Simulation summary

1. free-standing (011) slab of monoclinic (P21/c) HfO₂ with 8 cation layers, with 1 NH3 taken up on each face per 37 Å² cell: r2SCAN+rVV10 (remark: not checked against measurements) effective coordination number in cation layer 1 from the surface, averaged over both faces 5.8, effective coordination number in cation layer 2 from the surface, averaged over both faces 6.6, effective coordination number in cation layer 3 from the surface, averaged over both faces 6.8, effective coordination number in cation layer 4 from the surface, averaged over both faces 6.7
2. gas-phase negative ion formation via e⁻ + HCN → CN + H⁻, parent molecule: hydrogen cyanide: ωB97M-V//ωB97X-D3(BJ) (remark: not checked against measurements) 0 K thermochemical threshold energy 4.88 eV
3. oxygen vacancy (V_O) in amorphous gallium zinc oxide with Ga:Zn = 1:1, mean over samples: DD-PBE0 + transition-state theory with r2SCAN prefactors (remark: a learned potential made the glass; not checked against measurements) lg(D / cm² s⁻¹) at 100 °C for q = +2 -25.9, lg(D / cm² s⁻¹) at 200 °C for q = +2 -20.6, lg(D / cm² s⁻¹) at 300 °C for q = +2 -17.2, lg(D / cm² s⁻¹) at 400 °C for q = +2 -14.9
4. bare anatase TiO2(101), etch step NF3(g) → F (on 1 Ti) + F (on 2 Ti) + NF (on 1 O), which frees NOF (NF3 breaking its N-F bond), 1.16 nm² cell: rev-vdW-DF2//r2SCAN+rVV10 (remark: not checked against measurements) E_ads of the reactant prior to reaction (more negative = stronger binding) -0.30 eV, energy of the product relative to the separated reactants -3.68 eV
5. a-InGaZnO₄ model prepared by cooling at 270 K/ps, O atom (bonded to 1 In, 1 Ga and 1 Zn at 1.82 to 2.15 Å), defect-free, quenched sample 2: r2SCAN with semicore states (remark: such values missed their lab check; a learned potential made the glass; the sign means little, as η is near 1) ¹⁷O C_Q -4.03 MHz
6. gaseous Mo(MeCp)(CO)2(NO), name: dicarbonyl(methylcyclopentadienyl)(nitrosyl)molybdenum: ωB97M-V without VV10//ωB97X-D3(BJ) permanent dipole moment 3.96 D
7. TiF₄/Al₃Ti(110) (Al-terminated): RPBE//rev-vdW-DF2 (remark: the same calculation in rev-vdW-DF2 missed its lab check) adsorption energy ΔE_ads (exothermic negative) -1.24 eV, formation energy referenced to solid Ti and gas-phase HF and H₂ -6.93 eV
8. Mo(110) bearing 0.9 terrace I per nm², etch step *MoI + *I → MoI2(g) (the Mo is an adatom, and takes I from the terrace), 1.12 nm² cell: r2SCAN+rVV10 (remark: not checked against measurements) energy of reaction to the adsorbed products, desorption energy not included 0.13 eV
9. loss of one H atom from adsorbed CHCHCHC to the Ru(0001) surface, leaving CCHCHC* and H*: RPBE//rev-vdW-DF2 (remark: not checked against measurements) energy of reaction with all species adsorbed separately -0.23 eV
10. aqueous reaction HF + [SiF3(OB(OH)3)]⁻ → SiF4 + [B(OH)4]⁻, undissociated molecules at 1 mol/L in pure water, no explicit solvent: PBE0-D3(BJ)/SMD//B3LYP-D4 (remark: ωB97M-V favors borates' fluorination far too much, to judge by measurements; the continuum hydrates HF too weakly; continuum solvation is poor at so high a charge) free energy of reaction ΔG_r (T = 25 °C) 15.1 kJ/mol
11. rs-Al₀.₆₇Sc₀.₃₃N with 8.33 cation% In, stress-free, one quasi-random Al28Sc16In4N48 cell: r2SCAN (remark: not checked against measurements) unit-cell parameter a 4.276 Å
12. wurtzite GaN with P on 4.17% of the anion sites, stress-free, Ga48P2N46 cell: r2SCAN+rVV10 effective coordination number (ECN) of Ga 3.9, average bond length of Ga 1.955 Å, effective coordination number (ECN) of N 4.0, average bond length of N 1.951 Å, effective coordination number (ECN) of P 4.0, average bond length of P 2.232 Å
13. CH₃NC(CH₃)(O)O/Cu(111) adsorption system: r2SCAN+rVV10//rev-vdW-DF2 (remark: the same calculation in rev-vdW-DF2 missed its lab check; some starts fell apart, so it may be short-lived) ΔE_form (ref. CH₄(g), NH₃(g), H₂O(g), H₂(g)) 4.46 eV
14. Bi_6 on tetragonal W₂N (β-Mo₂N type), clean (001) surface, unreacted with the surface: RPBE (remark: the same calculation in r2SCAN+rVV10 missed its lab check; a larger cell may hold a lower, longer shape; the surface is metastable, as it has a lower form) energy of the heaped or upright form less the flat-lying form 1.93 eV
15. IrAl (CsCl prototype), Σ3 (111)[11̄0] symmetric tilt grain boundary, Mn on Ir site, one solute atom per 0.62 nm²: r2SCAN (remark: not checked against measurements; a lower, rearranged form isn't counted; the fracture surfaces are metastable) change in ideal work of separation per segregant atom, Rice-Wang thermodynamic model, segregant at its most favourable site on either fracture surface (negative if embrittling) -1.32 eV, Δ(2γ_int), solute at its most stable site on either fracture surface -0.34 J/m2, surface segregation energy from a substitutional site in bulk IrAl, solute at its most stable site on either fracture surface (negative if bound) -1.27 eV
16. amorphous In-Ga-Zn oxide (In:Ga:Zn = 1:2:1), O atom (bonded to 1 In, 1 Ga and 1 Zn; 3.34 Å from the defect) at an O vacancy (charge 0; the missing O was bonded to 3 In and 1 Ga; nearest metals In at 1.3 Å, Ga at 2.0 Å, In at 2.4 Å, In at 2.5 Å and Zn at 3.1 Å): r2SCAN (remark: not checked against measurements; a learned potential made the glass; with the core hole its sign may differ) initial-state ΔBE(O 1s) vs. the O mean in the defect-free film -0.10 eV, defect-induced initial-state shift in the O 1s binding energy of the same atom 0.29 eV